Calculated properties

r²SCAN+rVV10 shifted to the HSE06 gap predicts that Na2GeO2(OH)2·5H2O (space group P21) has an onset of direct absorption at 1 per μm of 6.46 eV, a calculated onset above band gap of 0.35 eV, an onset of direct absorption at 10 per μm of 7.17 eV, a direct absorption at 589 nm of 0.00 per μm and an efficiency of an ideal solar cell 0.5 μm thick by direct absorption of 0.0 %.
r²SCAN+rVV10 shifted to the HSE06 gap gives C20H26FNO2 (space group P1) an onset of direct absorption at 1 per μm of 5.27 eV, a calculated onset above band gap of 0.01 eV, an onset of direct absorption at 10 per μm of 5.27 eV, a direct absorption at 589 nm of 0.00 per μm and an efficiency of an ideal solar cell 0.5 μm thick by direct absorption of 0.0 %.
r²SCAN shifted to the HSE06 gap predicts that Mg2SiO4 (space group P-3m1) has an onset of direct absorption at 1 per μm of 7.12 eV, a calculated onset above band gap of 0.45 eV, an onset of direct absorption at 10 per μm of 7.76 eV, a direct absorption at 589 nm of 0.00 per μm and an efficiency of an ideal solar cell 0.5 μm thick by direct absorption of 0.0 %.
r²SCAN shifted to the HSE06 gap predicts that FrSr2IO6 (space group R3) has an onset of direct absorption at 1 per μm of 4.78 eV, a calculated onset above band gap of 0.55 eV, an onset of direct absorption at 10 per μm of 5.55 eV, a direct absorption at 589 nm of 0.00 per μm and an efficiency of an ideal solar cell 0.5 μm thick by direct absorption of 0.0 %.
r²SCAN shifted to the HSE06 gap + SOC gives scheelite-type LiBiF4 an onset of direct absorption at 1 per μm of 5.62 eV, a calculated onset above band gap of 0.20 eV, an onset of direct absorption at 10 per μm of 5.96 eV, a direct absorption at 589 nm of 0.00 per μm and an efficiency of an ideal solar cell 0.5 μm thick by direct absorption of 0.0 %.
r²SCAN+rVV10 shifted to the HSE06 gap predicts that C6H12N2O8S3Zn (space group P21) has an onset of direct absorption at 1 per μm of 4.11 eV, a calculated onset above band gap of 0.00 eV, an onset of direct absorption at 10 per μm of 4.16 eV, a direct absorption at 589 nm of 0.00 per μm and an efficiency of an ideal solar cell 0.5 μm thick by direct absorption of 0.0 %.
r²SCAN+U shifted to the HSE06 gap gives SrNi2(PO4)2·2H2O (space group C2/m) an onset of direct absorption at 1 per μm of 5.77 eV, a calculated onset above band gap of 0.21 eV, an onset of direct absorption at 10 per μm of 6.39 eV, a direct absorption at 589 nm of 0.00 per μm and an efficiency of an ideal solar cell 0.5 μm thick by direct absorption of 0.0 %.
r²SCAN shifted to the HSE06 gap + SOC predicts that Tl3Ca2Cl7 (space group Cmmm) has an onset of direct absorption at 1 per μm of 4.13 eV, a calculated onset above band gap of 0.21 eV, an onset of direct absorption at 10 per μm of 4.76 eV, a direct absorption at 589 nm of 0.00 per μm and an efficiency of an ideal solar cell 0.5 μm thick by direct absorption of 0.0 %.
r²SCAN+rVV10 shifted to the HSE06 gap gives KBaCuBr4 (space group P21/m) an onset of direct absorption at 1 per μm of 4.23 eV, a calculated onset above band gap of 0.28 eV, an onset of direct absorption at 10 per μm of 5.15 eV, a direct absorption at 589 nm of 0.00 per μm and an efficiency of an ideal solar cell 0.5 μm thick by direct absorption of 0.0 %.
r²SCAN+rVV10 shifted to the HSE06 gap gives Ba5SrS6 (space group C2/m) an onset of direct absorption at 1 per μm of 3.30 eV, a calculated onset above band gap of 0.16 eV, an onset of direct absorption at 10 per μm of 3.60 eV, a direct absorption at 589 nm of 0.00 per μm and an efficiency of an ideal solar cell 0.5 μm thick by direct absorption of 2.1 %.
r²SCAN+U shifted to the HSE06 gap predicts that MnInMoF6 (space group P-31c) has an onset of direct absorption at 1 per μm of 4.13 eV, a calculated onset above band gap of 0.25 eV, an onset of direct absorption at 10 per μm of 4.35 eV, a direct absorption at 589 nm of 0.00 per μm and an efficiency of an ideal solar cell 0.5 μm thick by direct absorption of 0.0 %.
r²SCAN shifted to the HSE06 gap predicts that CsRb2NpO5 (space group Immm) has an onset of direct absorption at 1 per μm of 4.08 eV, a calculated onset above band gap of 0.99 eV, an onset of direct absorption at 10 per μm of 4.11 eV, a direct absorption at 589 nm of 0.00 per μm and an efficiency of an ideal solar cell 0.5 μm thick by direct absorption of 0.6 %.
r²SCAN+U shifted to the HSE06 gap gives MgMnInO4 (space group P4122) an onset of direct absorption at 1 per μm of 3.03 eV, a calculated onset above band gap of 0.14 eV, an onset of direct absorption at 10 per μm of 4.92 eV, a direct absorption at 589 nm of 0.00 per μm and an efficiency of an ideal solar cell 0.5 μm thick by direct absorption of 2.9 %.
r²SCAN shifted to the HSE06 gap gives Li2PtTeO6 (space group Pnn2) an onset of direct absorption at 1 per μm of 3.76 eV, a calculated onset above band gap of 0.27 eV, an onset of direct absorption at 10 per μm of 4.12 eV, a direct absorption at 589 nm of 0.00 per μm and an efficiency of an ideal solar cell 0.5 μm thick by direct absorption of 0.7 %.
r²SCAN+U+rVV10 shifted to the HSE06 gap gives MnIn2Br4 (space group Fddd) an onset of direct absorption at 1 per μm of 3.51 eV, a calculated onset above band gap of 0.13 eV, an onset of direct absorption at 10 per μm of 3.79 eV, a direct absorption at 589 nm of 0.00 per μm and an efficiency of an ideal solar cell 0.5 μm thick by direct absorption of 1.3 %.
r²SCAN shifted to the HSE06 gap + SOC gives BiZrTaO6 (space group P-31c) an onset of direct absorption at 1 per μm of 3.34 eV, a calculated onset above band gap of 0.40 eV, an onset of direct absorption at 10 per μm of 4.08 eV, a direct absorption at 589 nm of 0.00 per μm and an efficiency of an ideal solar cell 0.5 μm thick by direct absorption of 1.8 %.
r²SCAN+U+rVV10 shifted to the HSE06 gap predicts that CaMnSnBr6 (space group P-31c) has an onset of direct absorption at 1 per μm of 3.59 eV, a calculated onset above band gap of 0.05 eV, an onset of direct absorption at 10 per μm of 3.82 eV, a direct absorption at 589 nm of 0.00 per μm and an efficiency of an ideal solar cell 0.5 μm thick by direct absorption of 0.9 %.
r²SCAN+rVV10 shifted to the HSE06 gap gives BaSr2CaCl8 (space group Pmmm) an onset of direct absorption at 1 per μm of 7.12 eV, a calculated onset above band gap of 0.53 eV, an onset of direct absorption at 10 per μm of 7.46 eV, a direct absorption at 589 nm of 0.00 per μm and an efficiency of an ideal solar cell 0.5 μm thick by direct absorption of 0.0 %.
r²SCAN shifted to the HSE06 gap gives Np(OH)2Cl (space group P21/m) an onset of direct absorption at 1 per μm of 3.67 eV, a calculated onset above band gap of 0.02 eV, an onset of direct absorption at 10 per μm of 5.41 eV, a direct absorption at 589 nm of 0.00 per μm and an efficiency of an ideal solar cell 0.5 μm thick by direct absorption of 0.6 %.
r²SCAN+U shifted to the HSE06 gap predicts that Mg14ZnNiO16 (space group Pmmm) has an onset of direct absorption at 1 per μm of 5.20 eV, a calculated onset above band gap of 0.08 eV, an onset of direct absorption at 10 per μm of 5.67 eV, a direct absorption at 589 nm of 0.00 per μm and an efficiency of an ideal solar cell 0.5 μm thick by direct absorption of 0.0 %.
r²SCAN+rVV10 shifted to the HSE06 gap gives C9H14N2O2 (space group P-1) an onset of direct absorption at 1 per μm of 6.00 eV, a calculated onset above band gap of 0.07 eV, an onset of direct absorption at 10 per μm of 6.05 eV, a direct absorption at 589 nm of 0.00 per μm and an efficiency of an ideal solar cell 0.5 μm thick by direct absorption of 0.0 %.
r²SCAN+U shifted to the HSE06 gap gives Ac3Be2CrO8 (space group P-3m1) an onset of direct absorption at 1 per μm of 5.56 eV, a calculated onset above band gap of 0.35 eV, an onset of direct absorption at 10 per μm of 5.96 eV, a direct absorption at 589 nm of 0.00 per μm and an efficiency of an ideal solar cell 0.5 μm thick by direct absorption of 0.0 %.
r²SCAN+rVV10 shifted to the HSE06 gap predicts that CsKMgBr4 (space group P21/m) has an onset of direct absorption at 1 per μm of 5.66 eV, a calculated onset above band gap of 0.26 eV, an onset of direct absorption at 10 per μm of 6.51 eV, a direct absorption at 589 nm of 0.00 per μm and an efficiency of an ideal solar cell 0.5 μm thick by direct absorption of 0.0 %.
r²SCAN+rVV10 shifted to the HSE06 gap gives C9H19NO7 (space group P1) an onset of direct absorption at 1 per μm of 6.62 eV, a calculated onset above band gap of 0.06 eV, an onset of direct absorption at 10 per μm of 6.78 eV, a direct absorption at 589 nm of 0.00 per μm and an efficiency of an ideal solar cell 0.5 μm thick by direct absorption of 0.0 %.